Simulation summary

O vacancy close to the Ge(001)/SiO$_2$ interface, d = 0.4 Å into Ge from interface 2, 2 bonded Ge neighbours by DFT-r2SCAN (remark: one site in one model; the same calculation in HSE06 missed its lab check) => effective U for charge state -1 -1.25 eV
a P vacancy near the interface of pseudomorphic In0.5Ga0.5P on GaAs(001), 6.3 Å into the In0.5Ga0.5P from interface 1, at a site bonded to 2 Ga + 2 In by DFT-HSE06 (remark: one site in one model; this method missed its lab check) => effective U for charge state 0 -0.01 eV, effective U for charge state -1 0.52 eV
N_O defect near the interface between amorphous Al$_2$O$_3$ and the amorphous InGaZn$_4$O$_7$ beneath it, z = 1.0 Å into a-InGaZn$_4$O$_7$ (z = 0 at interface 1), bonding neighbors: 1 Al, 2 Ga, 1 Zn by DFT-r2SCAN (remark: one site in one model; includes a wider rearrangement of the stack; not converged with the cell's size; the same calculation in HSE06 missed its lab check) => effective U for charge state +3 0.62 eV
La_Hf defect near the interface between amorphous HfO$_2$ and the amorphous InGaZn$_4$O$_7$ beneath it, 0.8 Å deep in the a-HfO$_2$ layer measured from interface 1, bonded to 5 O by HISS (remark: one site in one model; involves a charge at which the stack's own anions bond to each other; the same calculation in HSE06 missed its lab check) => effective U for charge state 0 -1.46 eV
interstitial H near the SiO$_2$/Si(111) interface, amorphous SiO$_2$ layer, 0.1 Å away from interface 1, bonded to 2 silicon atom(s) when the charge is +1 and 1 when it is -1 by HISS (remark: one site in one model; its rebonding leaves an atom further out short of a bond; the same calculation in HSE06 missed its lab check) => effective U for charge state 0 -0.08 eV
H_i near the SiO$_2$/4H-SiC(11$\bar{2}$0) interface, 1.5 Å into 4H-SiC from interface 1, configuration with 1 C + 1 Si neighbours in the +1 state and 2 Si neighbours in the -1 state by DFT-HSE06 (remark: one site in one model; this method missed its lab check) => effective U for charge state 0 -0.30 eV
oxygen interstitial near the interface between orthorhombic Hf$_{0.5}$Zr$_{0.5}$O$_2$(100) and amorphous Al$_2$O$_3$, amorphous Al$_2$O$_3$ layer, 4.4 Å away from interface 1, bonded to 3 aluminum atom(s) when the charge is 0 and 3 when it is -2 by DFT-r2SCAN (remark: one site in one model; the defect moves or rebonds away from this site; not converged with the cell's size; a charge may be bound only by the small cell; its depth differs with its charge; the same calculation in HSE06 missed its lab check) => effective U for charge state -1 -0.44 eV
nitrogen substituting for oxygen in amorphous indium gallium zinc oxide (In:Ga:Zn = 1:1:4), where the host O had bonds of 1.83 Å to Ga, 1.98 Å to Zn and 2.05 Å to In by DFT-r2SCAN (remark: a learned potential made the glass; not checked against measurements, and a related check on crystals missed; a single hole may be bound too weakly; one site in one model; includes a lasting rearrangement of the glass) => effective U parameter (correlation energy) -0.05 eV
gallium vacancy in the vicinity of the interface between a pseudomorphic In$_{0.5}$Ga$_{0.5}$As layer and InP(001), 8.1-Å depth into In$_{0.5}$Ga$_{0.5}$As relative to interface 1, bonded to 4 As atoms by HISS (remark: one site in one model; the defect moves or rebonds away from this site; not converged with the cell's size; a broken-symmetry spin state; the same calculation in HSE06 missed its lab check) => effective U for charge state 0 -0.55 eV
interstitial O atom in the vicinity of the a-SiO$_2$/a-InGaZnO$_4$ interface, 4.7 Å into the amorphous InGaZnO$_4$ layer from interface #1, charge-+2 geometry bonded to 1 Ga + 1 In + 1 O, charge--2 geometry bonded to 2 Ga + 2 In by HISS (remark: one site in one model; includes a wider rearrangement of the stack; the defect moves or rebonds away from this site; not converged with the cell's size; its depth differs with its charge; the same calculation in HSE06 missed its lab check) => effective U for charge state 0 2.03 eV
an As vacancy near the interface of HfO2 on Ga-terminated GaAs(001), 1.8 Å into the GaAs from interface 1, the upper cation-terminated (001) face of GaAs against HfO2, at a site bonded to 4 Ga by HISS (remark: one site in one model; the defect moves or rebonds away from this site; includes a wider rearrangement of the stack; not converged with the cell's size; the same calculation in HSE06 missed its lab check) => effective U for charge state -2 -1.52 eV, effective U for charge state -3 2.31 eV
an O vacancy near the interface of amorphous La2O3 on amorphous SiO2, 3.1 Å into the amorphous La2O3 from interface 1, at a site bonded to 4 La by DFT-r2SCAN (remark: one site in one model; a charge may be bound only by the small cell; the same calculation in HSE06 missed its lab check) => effective U for charge state 0 0.26 eV